WC gives Cl$_{6}$CsV(010) surface in C2/m (6.9 Å film) (remark: doubtful: it includes the strain energy of another functional's geometry) a surface energy of 0.04 J/m².